[PBEsol] orthorhombic GeO₄Sn in #65, neutral Sn antisite on the Ge site (Sn_Ge), simulation box of 24 atoms: mean outward shift of the defect site's first shell of neighbours = 0.103 Å, largest shift of a host atom = 0.124 Å
[PBEsol] Y2Ru3Co in R-3m, neutral Y vacancy, 24-atom cell: mean outward shift of the defect site's first shell of neighbours = -0.046 Å, largest shift of a host atom = 0.339 Å
[PBEsol] hexagonal As₂CSc₂Sr₂ in #187, neutral vacant Sr site (Vac_Sr), simulation box of 28 atoms: mean outward shift of the defect site's first shell of neighbours = 0.150 Å, largest shift of a host atom = 0.363 Å
[PBE] cubic AuSTa₅ in #216, neutral vacant Au site (Vac_Au), simulation box of 28 atoms: mean outward shift of the defect site's first shell of neighbours = -0.023 Å, largest shift of a host atom = 0.159 Å
[r2SCAN] rhombohedral HgPbS₂ in #160, neutral Hg antisite on the Pb site (Hg_Pb), simulation box of 28 atoms: mean outward shift of the defect site's first shell of neighbours = 0.080 Å, largest shift of a host atom = 0.385 Å
[r²SCAN+D3(BJ)] trigonal Hf₂SSe₂Te in #156, neutral S antisite on the Hf site (S_Hf) (next to 3 Se and 3 Te), simulation box of 24 atoms: mean outward shift of the defect site's first shell of neighbours = 0.022 Å, largest shift of a host atom = 0.184 Å
[PBEsol] Ga4C3 in R-3m, neutral C vacancy (4-fold site), 28-atom cell: mean outward shift of the defect site's first shell of neighbours = -0.077 Å, largest shift of a host atom = 0.223 Å
[rev-vdW-DF2] 2H-MoSSe, neutral vacant Se site (Vac_Se), simulation box of 24 atoms: mean outward shift of the defect site's first shell of neighbours = -0.043 Å, largest shift of a host atom = 0.050 Å
[PBE] trigonal CoSiTi in #157, neutral vacant Co site (Vac_Co), simulation box of 27 atoms: mean outward shift of the defect site's first shell of neighbours = 0.004 Å, largest shift of a host atom = 0.090 Å
[PBEsol] rhombohedral lithium chloride in #166, neutral vacant Li site (Vac_Li), 32-atom supercell at +1% (111) epitaxial strain: mean outward shift of the defect site's first shell of neighbours = 0.076 Å, largest shift of a host atom = 0.080 Å
[PBE] rhombohedral CoCu₄Ni in #166, neutral Cu antisite on the Ni site (Cu_Ni), simulation box of 24 atoms: mean outward shift of the defect site's first shell of neighbours = 0.028 Å, largest shift of a host atom = 0.028 Å
[r2SCAN] trigonal AlAsInSb in #156, neutral vacant Al site (Vac_Al) (next to 4 As), simulation box of 36 atoms: mean outward shift of the defect site's first shell of neighbours = 0.168 Å, largest shift of a host atom = 0.287 Å
[r2SCAN] tetragonal CdHgSTe in #115, neutral vacant Te site (Vac_Te) (next to 4 Hg), simulation box of 32 atoms: mean outward shift of the defect site's first shell of neighbours = -0.406 Å, largest shift of a host atom = 2.837 Å
[r2SCAN] tetragonal LaO₈P₂Y in #119, neutral vacant O site (Vac_O) (site 1 of 2), simulation box of 36 atoms: mean outward shift of the defect site's first shell of neighbours = -0.103 Å, largest shift of a host atom = 0.146 Å
[PBE] monoclinic GeHg₄Se₈Sn in #5, neutral Ge antisite on the Se site (Ge_Se) (site 1 of 4), simulation box of 28 atoms: mean outward shift of the defect site's first shell of neighbours = -0.258 Å, largest shift of a host atom = 1.373 Å
[PBE] orthorhombic H₃Ti₂Zr in #40, neutral Ti antisite on the Zr site (Ti_Zr), simulation box of 24 atoms: mean outward shift of the defect site's first shell of neighbours = -0.116 Å, largest shift of a host atom = 0.125 Å
[r2SCAN] cubic trihafnium tetranitride, neutral vacant N site (Vac_N), simulation box of 28 atoms: mean outward shift of the defect site's first shell of neighbours = 0.004 Å, largest shift of a host atom = 0.107 Å
[PBE] orthorhombic MgO₄Zn₃ in #38, neutral vacant O site (Vac_O) (next to 2 Mg and 2 Zn), simulation box of 32 atoms: mean outward shift of the defect site's first shell of neighbours = -0.093 Å, largest shift of a host atom = 0.200 Å
[PBEsol] rhombohedral AlIn₃S₆ in #146, neutral vacant S site (Vac_S) (site 1 of 2), simulation box of 30 atoms: mean outward shift of the defect site's first shell of neighbours = -0.066 Å, largest shift of a host atom = 1.069 Å
[PBEsol] monoclinic Ge₃N₈Si₂Sn in #5, neutral vacant Ge site (Vac_Ge) (site 1 of 2), simulation box of 28 atoms: mean outward shift of the defect site's first shell of neighbours = 0.125 Å, largest shift of a host atom = 0.467 Å
[PBE] trigonal Ge₁₃Si₂Sn in #156, neutral vacant Sn site (Vac_Sn), simulation box of 64 atoms: mean outward shift of the defect site's first shell of neighbours = -0.534 Å, largest shift of a host atom = 0.633 Å
[rVV10] ScGe2SbTe5 in P3m1, neutral Sc vacancy, 36-atom cell: mean outward shift of the defect site's first shell of neighbours = -0.041 Å, largest shift of a host atom = 0.759 Å
[PBE] orthorhombic AlAs₂Ga₂P in #44, neutral vacant P site (Vac_P), simulation box of 30 atoms: mean outward shift of the defect site's first shell of neighbours = -0.173 Å, largest shift of a host atom = 0.438 Å
[r2SCAN] hexagonal Nb₃S₄ in #176, neutral vacant Nb site (Vac_Nb), simulation box of 28 atoms: mean outward shift of the defect site's first shell of neighbours = -0.017 Å, largest shift of a host atom = 0.143 Å